Calculated properties

r2SCAN run on HfZrAs2S2 (Imm2) finished: field gradient Vzz (Hf) = 8.20 ×10²¹ V/m², field gradient's asymmetry (Hf) = 0.63, quadrupole coupling size (Hf) = 669 MHz, highest NQR line (Hf) = 137 MHz, field gradient Vzz (Zr) = 2.84 ×10²¹ V/m², field gradient's asymmetry (Zr) = 0.76
r2SCAN run on Sr2ScPd7P3 (I-4m2) finished: field gradient Vzz (Sr) = 2.62 ×10²¹ V/m², field gradient's asymmetry (Sr) = 0.16, quadrupole coupling size (Sr) = 19.3 MHz, highest NQR line (Sr) = 3.21 MHz, field gradient Vzz (Sc) = 0.58 ×10²¹ V/m², field gradient's asymmetry (Sc) = 0.00
r2SCAN run on strontium rhodium vanadium oxide SrRhV₂O₈ (P3̄m1) finished: field gradient Vzz (V) = -0.53 ×10²¹ V/m², field gradient's asymmetry (V) = 0.00, quadrupole coupling size (V) = 0.672 MHz, highest NQR line (V) = 0.144 MHz
r²SCAN+rVV10 run on lithium lead tin chloride Li₂PbSnCl₈ (P1̄) finished: field gradient Vzz (Li) = 0.082 ×10²¹ V/m², field gradient's asymmetry (Li) = 0.64, quadrupole coupling size (Li) = 0.079 MHz, highest NQR line (Li) = 0.042 MHz, field gradient Vzz (Pb) = 22.1 ×10²¹ V/m², field gradient's asymmetry (Pb) = 0.98
r2SCAN run on Ca5Ge2P (Pbam) finished: field gradient Vzz (Ge) = 13.2 ×10²¹ V/m², field gradient's asymmetry (Ge) = 0.18, quadrupole coupling size (Ge) = 62.7 MHz, highest NQR line (Ge) = 10.4 MHz, field gradient Vzz (P) = 4.08 ×10²¹ V/m², field gradient's asymmetry (P) = 0.79
r2SCAN run on tantalum antimonide Ta₅Sb (Cmmm) finished: field gradient Vzz (Sb) = -5.11 ×10²¹ V/m², field gradient's asymmetry (Sb) = 0.29, quadrupole coupling size (Sb) = 67.1 MHz, highest NQR line (Sb) = 19.8 MHz
r2SCAN run on Rh-Ir-Pt compound RhIrPt₂ (R3m) finished: field gradient Vzz (Rh) = 1.89 ×10²¹ V/m², field gradient's asymmetry (Rh) = 0.00
r2SCAN run on strontium monogermanide (Pnma) finished: field gradient Vzz (Sr) = 4.31 ×10²¹ V/m², field gradient's asymmetry (Sr) = 0.06, quadrupole coupling size (Sr) = 31.8 MHz, highest NQR line (Sr) = 5.29 MHz, field gradient Vzz (Ge) = -12.4 ×10²¹ V/m², field gradient's asymmetry (Ge) = 0.63